tetragonal Mn2AlSi (P4/mmm) / DFT-PBEsol / formation energy per atom -0.35 eV/atom
orthorhombic Y2ZnAl (Immm) / SG4 / theoretical band gap Eg 0.00 eV